Calculated properties

- InSb (F-43m) with C on 1.56% of the Sb sites (2.3×10²⁰ cm⁻³), periodic array of neutral dopants, at the undoped r2SCAN+rVV10 lattice, no spin-orbit coupling: TASK on r2SCAN geometries (remark: not checked against measurements) dopant scattering potential for holes (rms matrix element times cell volume, between states 0.42 Å⁻¹ apart and 0.18 eV from the band edge) 11 eV Å³
- Mg-doped InAlP₂ (P-4m2, 6.25% of In sites substituted, 6.8×10²⁰ cm⁻³), ordered alloy, periodic array of neutral dopants, at the undoped r2SCAN lattice, no spin-orbit coupling: HSE06 on r2SCAN geometries (remark: not checked against measurements) dopant scattering potential for holes (rms matrix element times cell volume, between states 0.55 Å⁻¹ apart and 0.19 eV from the band edge) 35 eV Å³
- Ge (Fd-3m) doped with 0.781 at.% substitutional V (3.4×10²⁰ cm⁻³), periodic array of neutral dopants, at the undoped r2SCAN lattice, no spin-orbit coupling, conduction band edge taken at L: LAK on r2SCAN geometries (remark: not checked against measurements) dopant scattering potential for holes (rms matrix element times cell volume, between states 0.48 Å⁻¹ apart and 0.28 eV from the band edge) 48 eV Å³
- crystalline BAs (F-43m) containing 6.25 Be_B impurities per hundred B sites (2.3×10²¹ cm⁻³), periodic array of neutral dopants, at the undoped r2SCAN lattice, no spin-orbit coupling: TASK on r2SCAN geometries (remark: not checked against measurements) dopant scattering potential for holes (rms matrix element times cell volume, between states 0.93 Å⁻¹ apart and 0.52 eV from the band edge) 78 eV Å³
- heavily magnesium-doped 4H-SiC (P6_3mc) with 1.56% carbon-site substitution (7.6×10²⁰ cm⁻³), periodic array of neutral dopants, site beside 4 Si (hexagonal), at the undoped r2SCAN lattice, site symmetry m, no spin-orbit coupling: TASK on r2SCAN geometries (remark: not checked against measurements; another form is close in energy, and other methods may prefer it) dopant scattering potential for holes (rms matrix element times cell volume, between states 0.59 Å⁻¹ apart and 0.14 eV from the band edge) 99 eV Å³
- BP (F-43m) with Si on 1.56% of the P sites (6.7×10²⁰ cm⁻³), periodic array of neutral dopants, at the undoped r2SCAN lattice, no spin-orbit coupling: r²SCAN (remark: not checked against measurements) dopant scattering potential for holes (rms matrix element times cell volume, between states 0.60 Å⁻¹ apart and 0.33 eV from the band edge) 30 eV Å³
- Fd-3m silicon host with zinc impurities at 3.12% occupancy of the Si site (1.5×10²¹ cm⁻³), periodic array of neutral dopants, at the undoped r2SCAN lattice, no spin-orbit coupling: r²SCAN (remark: not checked against measurements) dopant scattering potential for holes (rms matrix element times cell volume, between states 0.82 Å⁻¹ apart and 0.32 eV from the band edge) 180 eV Å³